DFT results

Formula & System & Theory & Remark & Average atoms-in-molecules (AIM) charge per cation in cation layer 1 [e] & Average atoms-in-molecules (AIM) charge per cation in cation layer 2 [e] & Average atoms-in-molecules (AIM) charge per cation in cation layer 3 [e] & Average atoms-in-molecules (AIM) charge per cation in cation layer 4 [e] & Average atoms-in-molecules (AIM) charge per cation in cation layer 5 [e] & Average atoms-in-molecules (AIM) charge per cation in cation layer 6 [e] \\
\hline
MFM capacitor at V = 0 (film: Pca21 Hf$_{0.5}$Zr$_{0.5}$O$_{2}$ (001), both electrodes: W (110)) & 8 cation planes thick, ordered alloy, bcc W strained to fit the film, abrupt single-domain model, polarization counted from cubic fluorite, with Nb in place of all the outermost cations and 1/2 O added for each outermost cation at its top interface, polarized away from the top interface, planes counted from the interface that the polarization points away from & r2SCAN+rVV10 & not checked against measurements & 2.40 & 2.67 & 2.67 & 2.67 & 2.67 & 2.67 \\